First-principles data

Q: What does mTASK give for Pd3Ge [Pm-3m]?
A: The electronic DOS in a window of about ±0.2 eV centered on the Fermi energy is 0.264 states/eV per atom and the Fermi-surface average of v_F is 2.402 10⁵ m/s.